{"compound": "orthorhombic BaLa2O4 (barium lanthanum oxide)", "space_group": "#63", "system": "under uniaxial strain of +1.5% in the [100] direction, other dimensions fixed", "method": "vdW-DF-C09", "directional harmonic mean hole mass ⟨1/mh*⟩⁻¹ [m₀]": 1.786}